DFT results

According to ωB97X-D3(BJ), the gas-phase insertion TaH3Cp2 + SiHCl → TaH2(SiH2Cl)Cp2 has a Ta–H distance in the product (broken bond) of 3.44 angstrom, a Mayer bond index for the cleaved Ta-H bond in the product of 0.00, a r_Ta–Si (new bond, product geometry) of 2.52 angstrom, a Mayer bond order between the newly bonded Ta and Si atoms in the product of 0.95, a r_Si–H (new bond, product geometry) of 1.49 angstrom and a Mayer bond order between the newly bonded Si and H atoms in the product of 0.95.